Relaxed structures from a DFT study of Cu on In's site at the In core of the 90° Shockley partial in InP (F-43m)

They can include metastable forms and reference structures, such as a clean host or a free molecule. Learned potentials proposed many of the starting structures, and made any amorphous part.

The defect in the dipole's cell (CuIn287P288, charge -2), relaxed in r2SCAN:
576
Lattice="20.4103 -20.5032 0.021 22.9027 20.5032 -0.0398 0 0 16.707" pbc="T T T"
P 21.232 -17.527 0.036
In 23.625 -16.667 0.034
P 16.278 -14.107 0.035
P 23.511 -14.11 0.016
In 18.692 -13.248 0.028
P 11.42 -10.687 0.039
P 18.67 -10.684 0.014
In 13.842 -9.81 0.015
In 21.083 -9.828 0.005
In 8.969 -6.362 0.029
P 8.892 -3.794 0.032
In 3.974 -2.986 0.03
P 39.68 -0.435 0
In 1.144 0.422 0.033
Cu 15.146 0.711 0.02
P 36.866 2.926 0.022
P 7.96 2.981 -0.008
In 39.271 3.826 0.013
P 31.887 6.347 0.033
P 17.416 6.416 -0.017
P 24.596 6.414 -0.021
In 34.318 7.223 0.023
In 27.022 7.255 -0.011
P 19.829 9.829 -0.008
P 27.057 9.821 -0.006
In 15.042 10.658 0.013
In 22.226 10.69 -0.014
In 29.479 10.68 0.014
P 22.18 13.248 -0.008
P 29.456 13.25 -0.001
In 17.358 14.107 0.011
In 24.584 14.1 -0.01
P 24.466 16.657 -0.014
In 19.596 17.523 0.003
P 37.634 -3.852 0.054
In 33.006 -3.062 0.136
P 3.577 -0.445 0.097
In 37.199 0.34 0.082
In 8.335 0.421 0.069
In 31.889 3.757 0.085
P 14.99 13.199 0.063
P 33.66 -0.702 0.519
P 15.608 -0.347 1.921
In 11.723 0.647 1.858
In 12.67 -6.325 2.045
P 12.753 -3.749 1.957
In 29.592 -3.042 2.049
In 15.256 -2.869 2.033
P 29.978 -0.509 1.989
P 22.925 -0.429 2.029
In 18.063 0.414 2.023
In 25.381 0.433 1.955
P 18.458 2.968 2.042
P 25.703 2.983 2.034
P 11.436 3.132 2.044
In 20.855 3.843 2.047
In 28.171 3.798 2.039
In 13.869 3.917 2.011
In 9.071 7.294 2.028
P 17.628 -17.517 2.13
In 20.031 -16.661 2.124
P 19.917 -14.102 2.111
P 27.093 -14.06 2.072
In 15.024 -13.285 2.125
In 22.319 -13.248 2.103
P 15.036 -10.698 2.109
P 22.281 -10.691 2.09
P 29.456 -10.672 2.065
In 31.87 -9.881 2.071
In 10.214 -9.784 2.128
In 17.459 -9.827 2.104
In 24.679 -9.827 2.084
P 31.856 -7.35 2.064
P 17.512 -7.259 2.098
P 24.706 -7.274 2.073
P 10.228 -7.193 2.118
In 19.937 -6.403 2.084
In 27.105 -6.427 2.065
P 27.194 -3.875 2.051
P 5.239 -3.817 2.128
P 20.087 -3.845 2.079
In 22.511 -2.97 2.056
In 36.486 -2.878 2.148
In 40.877 0.429 2.077
P 4.414 2.973 2.095
In 35.578 3.65 2.138
In 6.772 3.9 2.053
P 35.515 6.28 2.099
P 20.988 6.405 2.065
P 28.243 6.374 2.066
P 13.842 6.458 2.066
In 30.683 7.215 2.127
In 16.241 7.273 2.069
In 23.392 7.273 2.065
P 16.241 9.818 2.093
P 23.432 9.835 2.075
P 30.704 9.804 2.101
In 18.628 10.686 2.078
In 25.844 10.693 2.079
P 18.574 13.236 2.084
P 25.815 13.257 2.081
In 20.962 14.098 2.079
In 28.232 14.122 2.088
P 20.837 16.647 2.073
In 23.223 17.509 2.071
P 22.887 20.057 2.072
In 34.221 -6.437 2.184
In 7.661 -2.919 2.152
P 36.037 -0.397 2.194
In 4.838 0.43 2.151
P 33.053 2.834 2.204
P 34.152 -3.91 2.268
P 7.311 -0.369 2.262
In 32.391 0.314 2.418
P 12.372 -0.485 4.013
In 28.807 0.419 4.016
P 30.649 -4.063 4.114
P 23.67 -3.847 4.147
In 11.617 -2.959 4.108
In 26.076 -2.987 4.137
P 19.252 -0.417 4.141
P 26.414 -0.442 4.109
In 21.706 0.437 4.112
In 37.424 0.412 4.088
P 14.932 3 4.134
P 22.057 2.986 4.128
In 17.328 3.845 4.139
In 24.485 3.846 4.119
P 24.605 6.412 4.144
P 10.262 6.507 4.126
In 27.029 7.267 4.146
P 21.24 -17.523 4.212
In 23.636 -16.665 4.205
P 16.299 -14.09 4.207
P 23.515 -14.11 4.191
In 18.711 -13.24 4.198
In 25.906 -13.249 4.179
P 11.42 -10.694 4.209
P 18.682 -10.68 4.187
P 25.858 -10.699 4.169
In 28.254 -9.864 4.156
In 13.833 -9.783 4.187
In 21.093 -9.828 4.179
P 21.135 -7.271 4.167
P 28.249 -7.326 4.152
P 13.86 -7.196 4.166
In 30.664 -6.578 4.151
In 16.304 -6.353 4.173
In 23.538 -6.401 4.159
In 9.024 -6.265 4.21
P 37.706 -3.867 4.184
P 16.409 -3.786 4.16
P 9.05 -3.655 4.222
In 3.947 -2.992 4.206
In 18.875 -2.959 4.153
P 3.584 -0.444 4.193
P 39.847 -0.435 4.227
In 1.167 0.429 4.183
In 14.781 0.437 4.166
P 29.356 2.937 4.157
P 36.914 2.962 4.224
P 7.885 3.107 4.168
In 39.311 3.852 4.182
In 10.26 3.977 4.171
P 31.886 6.315 4.231
P 17.407 6.403 4.159
In 34.315 7.214 4.176
In 12.669 7.297 4.152
In 19.801 7.265 4.152
P 12.649 9.834 4.155
P 19.823 9.82 4.162
P 27.074 9.839 4.161
In 15.052 10.655 4.182
In 22.22 10.684 4.163
In 29.498 10.715 4.177
P 15.023 13.191 4.217
P 22.174 13.24 4.167
P 29.503 13.3 4.172
In 17.392 14.095 4.178
In 24.576 14.094 4.168
P 24.448 16.649 4.165
In 19.662 17.52 4.178
In 31.878 3.714 4.286
In 32.951 -3.102 4.373
In 8.377 0.592 4.425
P 32.283 -0.616 5.007
In 10.845 0.597 5.732
P 30.212 -0.63 5.886
P 17.521 -7.25 6.25
P 24.711 -7.27 6.248
In 19.944 -6.399 6.25
In 27.115 -6.437 6.241
P 27.203 -3.886 6.228
P 20.084 -3.843 6.229
In 29.607 -3.116 6.187
In 22.505 -2.971 6.23
P 36.252 -0.462 6.186
P 22.883 -0.427 6.204
In 25.295 0.462 6.197
P 11.446 3.047 6.2
P 18.483 2.979 6.236
P 25.672 3.004 6.22
In 20.887 3.845 6.224
In 13.834 3.883 6.234
In 28.123 3.852 6.206
P 13.84 6.432 6.23
P 20.994 6.408 6.239
P 28.227 6.413 6.245
In 9.069 7.297 6.228
In 16.237 7.266 6.25
In 23.4 7.267 6.234
P 23.429 9.828 6.249
P 17.639 -17.509 6.32
In 20.043 -16.654 6.308
P 19.92 -14.095 6.291
P 27.09 -14.062 6.283
In 15.076 -13.23 6.291
In 22.324 -13.246 6.282
P 15.054 -10.66 6.274
P 22.285 -10.687 6.269
P 29.456 -10.664 6.251
In 31.864 -9.858 6.266
In 10.216 -9.784 6.293
In 17.477 -9.812 6.27
In 24.683 -9.823 6.255
P 31.855 -7.322 6.265
P 10.229 -7.194 6.295
In 34.248 -6.488 6.326
In 12.671 -6.318 6.279
P 5.204 -3.852 6.288
P 12.741 -3.732 6.289
In 36.538 -3.01 6.27
In 7.612 -2.933 6.293
In 15.249 -2.915 6.285
P 7.01 -0.439 6.346
In 4.641 0.423 6.33
In 18.114 0.432 6.278
In 40.982 0.453 6.292
P 4.389 2.981 6.285
In 35.677 3.838 6.299
In 6.757 3.891 6.282
P 35.561 6.405 6.279
In 30.669 7.244 6.286
P 16.241 9.813 6.268
P 30.699 9.824 6.27
In 18.634 10.671 6.253
In 25.842 10.677 6.25
P 18.591 13.219 6.257
P 25.801 13.238 6.255
In 20.978 14.093 6.265
In 28.215 14.096 6.255
P 20.861 16.644 6.268
In 23.246 17.516 6.267
P 22.986 20.073 6.284
P 34.205 -3.948 6.405
P 15.654 -0.377 6.401
P 33.249 2.922 6.395
In 33.916 0.431 6.708
P 10.572 -0.449 8.075
In 29.099 0.435 8.093
P 26.598 -0.423 8.2
P 25.878 -10.648 8.347
In 28.28 -9.804 8.335
P 21.132 -7.261 8.342
P 28.306 -7.254 8.333
P 13.893 -7.238 8.343
In 16.332 -6.399 8.348
In 23.541 -6.393 8.334
In 30.712 -6.423 8.344
P 30.792 -3.862 8.317
P 16.474 -3.845 8.333
P 23.682 -3.832 8.316
In 18.918 -2.986 8.331
In 26.092 -2.953 8.298
In 11.275 -2.921 8.283
P 19.352 -0.452 8.313
In 21.749 0.448 8.3
In 37.382 0.39 8.266
P 7.941 2.979 8.343
P 22.065 2.996 8.32
P 29.387 2.977 8.268
P 15.01 3.113 8.334
In 10.297 3.903 8.296
In 17.386 3.909 8.332
In 24.484 3.867 8.312
P 10.259 6.448 8.301
P 24.594 6.423 8.331
P 17.443 6.452 8.337
In 12.661 7.265 8.318
In 19.834 7.294 8.334
In 27.018 7.262 8.338
P 12.652 9.802 8.319
P 19.838 9.845 8.347
P 27.051 9.825 8.347
In 22.237 10.693 8.344
In 17.397 14.049 8.347
P 21.242 -17.52 8.403
In 23.63 -16.654 8.395
P 16.287 -14.092 8.389
P 23.522 -14.095 8.374
In 18.705 -13.24 8.38
In 25.902 -13.197 8.357
P 11.415 -10.674 8.391
P 18.676 -10.676 8.364
In 13.841 -9.81 8.368
In 21.09 -9.822 8.356
In 8.951 -6.379 8.385
P 37.698 -3.912 8.364
P 8.856 -3.822 8.39
In 3.977 -2.989 8.396
P 39.791 -0.445 8.36
In 1.191 0.433 8.443
In 8.188 0.403 8.428
P 36.898 2.935 8.387
In 31.881 3.764 8.413
In 39.308 3.848 8.37
P 31.882 6.351 8.376
In 34.308 7.242 8.362
In 15.047 10.645 8.359
In 29.472 10.675 8.36
P 15.009 13.189 8.402
P 22.188 13.248 8.356
P 29.44 13.24 8.351
In 24.592 14.098 8.352
P 24.471 16.653 8.357
In 19.649 17.5 8.355
P 3.603 -0.445 8.479
In 14.548 0.603 8.535
In 33.205 -3.077 8.571
P 33.949 -0.611 9.189
In 12.075 0.6 9.835
P 35.974 -0.612 10.165
P 12.758 -3.723 10.298
P 29.984 -0.492 10.262
In 25.372 0.448 10.3
P 27.09 -14.063 10.43
P 22.285 -10.684 10.444
P 29.449 -10.672 10.418
In 31.863 -9.895 10.424
In 24.683 -9.817 10.437
P 31.845 -7.363 10.416
P 17.513 -7.263 10.45
P 24.713 -7.263 10.422
In 19.937 -6.406 10.434
In 27.115 -6.415 10.414
In 12.675 -6.302 10.399
P 27.211 -3.858 10.388
P 20.088 -3.847 10.427
In 22.509 -2.965 10.401
In 29.613 -3.037 10.388
In 15.288 -2.927 10.408
P 15.908 -0.44 10.442
P 22.931 -0.424 10.376
In 18.278 0.428 10.434
P 11.437 3.044 10.376
P 18.508 2.987 10.42
P 25.7 2.995 10.388
In 28.162 3.815 10.389
In 6.766 3.893 10.408
In 20.898 3.861 10.419
In 13.8 3.951 10.401
P 35.505 6.308 10.442
P 21.001 6.42 10.426
P 28.24 6.387 10.418
P 13.846 6.483 10.42
In 9.067 7.294 10.379
In 16.253 7.273 10.429
In 23.405 7.28 10.427
P 16.247 9.816 10.443
P 23.436 9.839 10.437
P 30.704 9.818 10.448
In 18.635 10.681 10.441
In 25.848 10.692 10.439
P 25.816 13.254 10.445
In 20.97 14.093 10.444
In 28.232 14.116 10.448
In 23.229 17.51 10.441
P 17.642 -17.51 10.492
In 20.047 -16.651 10.49
P 19.918 -14.095 10.468
In 15.026 -13.278 10.475
In 22.322 -13.242 10.46
P 15.034 -10.694 10.463
In 10.215 -9.771 10.483
In 17.46 -9.83 10.455
P 10.234 -7.183 10.47
In 34.229 -6.54 10.541
P 5.236 -3.826 10.492
In 36.514 -3.122 10.469
In 7.657 -2.929 10.522
In 4.828 0.43 10.546
In 40.874 0.442 10.474
P 4.407 2.972 10.457
In 35.545 3.702 10.453
In 30.675 7.235 10.467
P 18.58 13.232 10.454
P 20.84 16.647 10.452
P 22.882 20.06 10.461
P 33.02 2.88 10.56
P 34.166 -4.011 10.693
P 7.278 -0.386 10.659
In 32.303 0.402 10.863
P 12.367 -0.427 12.211
In 28.804 0.417 12.329
P 26.411 -0.437 12.445
P 23.512 -14.112 12.549
In 25.904 -13.254 12.534
P 18.672 -10.692 12.541
P 25.851 -10.703 12.523
In 28.247 -9.872 12.512
In 13.833 -9.774 12.542
In 21.084 -9.834 12.531
P 21.128 -7.275 12.519
P 28.236 -7.334 12.503
P 13.862 -7.188 12.517
In 30.653 -6.601 12.509
In 16.311 -6.363 12.535
In 23.532 -6.402 12.508
P 30.621 -4.084 12.457
P 16.429 -3.804 12.536
P 23.662 -3.846 12.491
In 18.892 -2.964 12.51
In 26.067 -2.984 12.471
In 11.658 -2.883 12.462
P 39.574 -0.436 12.477
In 21.785 0.438 12.501
In 37.076 0.406 12.476
P 29.345 2.939 12.5
P 14.931 2.976 12.463
P 22.077 2.991 12.504
P 36.85 2.963 12.529
P 7.894 3.089 12.513
In 17.317 3.834 12.507
In 39.286 3.826 12.525
In 24.499 3.851 12.488
In 10.27 3.961 12.458
P 17.409 6.397 12.518
P 24.614 6.416 12.506
P 10.261 6.495 12.466
In 34.31 7.225 12.536
In 12.666 7.289 12.513
In 19.8 7.265 12.516
In 27.038 7.268 12.51
P 12.645 9.824 12.508
P 19.822 9.823 12.529
P 27.081 9.84 12.52
In 15.054 10.62 12.542
In 22.22 10.685 12.525
In 29.505 10.72 12.534
P 22.172 13.242 12.535
P 29.516 13.304 12.527
In 17.382 14.076 12.549
In 24.576 14.094 12.53
P 24.447 16.65 12.533
In 19.618 17.525 12.528
P 21.245 -17.525 12.577
In 23.641 -16.667 12.569
P 16.275 -14.112 12.559
In 18.692 -13.254 12.553
P 11.42 -10.685 12.563
In 9.038 -6.252 12.564
P 37.671 -3.875 12.596
P 9.082 -3.645 12.571
In 3.949 -2.994 12.569
P 3.585 -0.446 12.593
P 19.364 -0.436 12.555
In 1.162 0.426 12.575
In 14.776 0.394 12.558
In 31.841 3.779 12.639
P 31.871 6.359 12.577
P 15.024 13.15 12.586
In 32.917 -3.142 12.759
In 8.411 0.578 12.782
P 32.193 -0.653 13.272
In 10.932 0.649 13.993
P 30.155 -0.666 14.206
In 29.552 -3.157 14.53
P 11.452 3.089 14.519
P 19.901 -14.111 14.645
P 27.091 -14.073 14.635
In 22.306 -13.258 14.635
In 15.065 -13.238 14.65
P 15.05 -10.666 14.626
P 22.27 -10.699 14.623
P 29.447 -10.685 14.602
In 31.855 -9.882 14.62
In 17.473 -9.817 14.628
In 24.667 -9.835 14.608
P 31.832 -7.353 14.621
P 17.521 -7.257 14.612
P 24.689 -7.283 14.599
P 10.241 -7.188 14.648
In 27.092 -6.455 14.593
In 19.944 -6.402 14.608
In 12.678 -6.296 14.629
P 27.151 -3.905 14.568
P 5.221 -3.85 14.642
P 20.09 -3.848 14.593
P 12.767 -3.714 14.633
In 22.512 -2.975 14.589
In 7.635 -2.944 14.635
In 15.276 -2.851 14.648
P 36.054 -0.453 14.604
P 22.923 -0.435 14.599
In 18.081 0.406 14.615
In 40.791 0.422 14.593
In 25.337 0.451 14.576
P 4.408 2.975 14.642
P 18.463 2.964 14.601
P 25.683 2.996 14.585
In 13.866 3.848 14.591
In 20.861 3.837 14.588
In 28.133 3.835 14.577
In 6.776 3.883 14.625
P 13.844 6.411 14.58
P 20.992 6.4 14.598
P 28.234 6.402 14.605
P 35.553 6.39 14.626
In 9.072 7.279 14.571
In 16.231 7.262 14.607
In 23.397 7.263 14.594
P 16.239 9.808 14.635
P 23.432 9.824 14.607
P 30.703 9.831 14.63
In 18.625 10.683 14.617
In 25.845 10.676 14.608
P 18.571 13.235 14.639
P 25.809 13.238 14.611
In 20.957 14.108 14.619
In 28.225 14.097 14.609
P 20.823 16.664 14.621
In 23.213 17.523 14.616
P 22.849 20.073 14.601
P 17.604 -17.521 14.659
In 20.018 -16.671 14.656
In 10.222 -9.78 14.654
In 34.224 -6.525 14.682
In 36.444 -2.988 14.67
P 7.087 -0.44 14.741
In 4.7 0.421 14.707
P 33.191 2.967 14.713
In 35.63 3.817 14.659
In 30.669 7.252 14.658
P 34.146 -4.005 14.769
P 15.631 -0.333 14.805
In 33.627 0.452 15.042
P 10.835 -0.374 16.454
In 29.16 0.398 16.489
In 11.327 -2.915 16.643
P 26.637 -0.44 16.574
P 29.402 2.952 16.632
In 10.301 3.918 16.612
In 25.891 -13.216 16.705
P 25.856 -10.673 16.698
In 28.258 -9.845 16.688
P 21.127 -7.267 16.701
P 28.256 -7.305 16.685
P 13.894 -7.237 16.692
In 30.657 -6.493 16.701
In 16.33 -6.384 16.706
In 23.536 -6.401 16.692
P 30.656 -3.962 16.661
P 16.471 -3.834 16.697
P 23.68 -3.841 16.678
In 18.913 -2.979 16.688
In 26.09 -2.963 16.664
P 19.311 -0.445 16.683
In 21.719 0.436 16.669
P 14.932 2.924 16.672
P 22.055 2.985 16.674
In 17.27 3.862 16.673
In 24.477 3.855 16.671
P 10.268 6.457 16.656
In 12.676 7.26 16.664
In 19.806 7.273 16.684
P 12.653 9.797 16.676
